Calculated properties

Al10NiCo3Ti2 [Amm2], uniaxial strain ε = -1.6% along [010] by DFT-r2SCAN -> mean atomic volume 13.4 A^3/atom
NbTaP2 [P3m1] by DFT-PBEsol -> mean atomic volume 18.8 A^3/atom
C6H9N3S2 [P21] by rVV10 (remark: doubtful) -> mean atomic volume 11.5 A^3/atom
Pt2SnNbS8 [P2/m] by DFT (LDA) (remark: doubtful: it relaxed to a cell whose proportions differ from the given one's by over 8%) -> mean atomic volume 18.5 A^3/atom
Ni3VTi2 [R-3m] by PET-OMat-S (machine-learned potential) -> mean atomic volume 13.1 A^3/atom
SnInNi3S2 [R-3m], -1.5% isotropic strain within the (0001) plane by DFT-r2SCAN -> mean atomic volume 15.7 A^3/atom
Hg2Pb2SSe3 [R3m] by DFT-HSE06 -> mean atomic volume 33.1 A^3/atom
Sn2Ge2Si3 [R3m], -0.8% isotropic strain within the (0001) plane by DFT-PBEsol -> mean atomic volume 24.3 A^3/atom
Ga2Ru2Sr [I4/mmm] by MACE-MPA-0 (machine-learned potential) -> mean atomic volume 20.3 A^3/atom
PbCuInS3 [Ama2] by DFT-PBEsol -> mean atomic volume 20.1 A^3/atom
C7H8Te [P21] by r2SCAN+rVV10 -> mean atomic volume 11.3 A^3/atom
Pb2SeTe [R-3m] by PET-OMAD-S (machine-learned potential) -> mean atomic volume 30.9 A^3/atom
CuKH3 [I4/mmm] by vdW-DF2 -> mean atomic volume 13.8 A^3/atom
Sn7S2Se2Te3 [C2/m] by DFT-r2SCAN -> mean atomic volume 28.7 A^3/atom
ZrSPo [Pnma], +2% uniaxial strain along [100] by PET-MAD-S 1.6+D3(BJ) (machine-learned potential) -> mean atomic volume 28.4 A^3/atom
CdSn2O2I2 [C2/m] by rVV10 -> mean atomic volume 25.7 A^3/atom
CoTa8 [I4/mmm], -2% isotropic strain within the (001) plane by DFT-PBEsol -> mean atomic volume 16.5 A^3/atom
RhTa [Pmma] by DFT-r2SCAN -> mean atomic volume 15.7 A^3/atom
NbAl4C5 [I4/m] by DFT-PBEsol -> mean atomic volume 9.9 A^3/atom
Sn4S3Te [Amm2], +1.6% isotropic strain within the (100) plane by AM05 -> mean atomic volume 26.8 A^3/atom
NbTiSe2Te2 [P3m1] by rVV10 -> mean atomic volume 25.3 A^3/atom
MgSc2Fe [P4/mmm] by DFT (LDA) -> mean atomic volume 18.1 A^3/atom
RuTlAgF6 [F-43m] by SevenNet-l3i5 (machine-learned potential) -> mean atomic volume 16.5 A^3/atom
Co2Al3 [P-3m1], +1% biaxial strain in the (11-20) plane by MACE-MPA-0 (machine-learned potential) -> mean atomic volume 13.9 A^3/atom